DFT results

formula, system, theory, remark, Zn 2p core-level shift (CLS) from the mean Zn binding energy in the pristine film [eV]
"InGaZnO4 (amorphous, low density, 5.24 g/cm³)", "Zn atom (neighbours O at 1.87, 1.90 and 1.94 Å; nearest metal Ga at 3.12 Å; 3.5 Å from the defect) at interstitial H (charge +1; as a hydroxyl; nearest metals Zn at 2.5 Å, In at 2.7 Å, Ga at 3.2 Å, Ga at 3.4 Å and Zn at 3.5 Å)", r2SCAN ΔSCF, "not checked against measurements; a learned potential made the glass; without the cell's charged background, about 0.2 eV higher per unit of positive charge", 1.02